Computed values

Compound & Symmetry & Functional & Formation energy from the elements [eV per atom] \\
\hline
Pb3GeTe4 & P4/mmm, tetragonal & DFT (r2SCAN) & -0.3 \\